MgLiF3 [Pna2_1] by r²SCAN → magnetic moment 0.00 μB per atom
PtPdNa [Cmcm] by r²SCAN → magnetic moment 0.00 μB per atom
lutetium hafnate [C2/m] by HSE → magnetic moment 0.00 μB per atom
PtHgSe3 [R-3] by r2SCAN+rVV10 → magnetic moment 0.00 μB per atom
MoMg2Dy3S8 [P-43m] by r²SCAN (remark: 4f moments left out) → magnetic moment 0.00 μB per atom
Ni3Ti3Si2B [P-62m] by r²SCAN → magnetic moment 0.00 μB per atom
FePSe [P2_1/c] by r²SCAN → magnetic moment 0.00 μB per atom
orthorhombic strontium digermanide by r²SCAN → magnetic moment 0.00 μB per atom
FeNaN [P4/nmm] by r²SCAN → magnetic moment 0.00 μB per atom
MnRuF8 [C2221] by r2SCAN+U (remark: the magnetic order is undecided) → magnetic moment 0.10 μB per atom
ThCsBrCl4 [P2_1/c] by r2SCAN+rVV10 → magnetic moment 0.00 μB per atom
TbMgCd4 [F-43m] by GGA-PBE (remark: 4f moments left out) → magnetic moment 0.00 μB per atom
MoFe4Ba3O12 [R3] by r2SCAN+U → magnetic moment 0.00 μB per atom
elpasolite BiNaCs2F6 [Fm-3m] by HSE → magnetic moment 0.00 μB per atom
WK2As2 [Ibam] by r²SCAN → magnetic moment 0.00 μB per atom
ULaSe2 [R-3m] by GGA-PBE → magnetic moment 0.00 μB per atom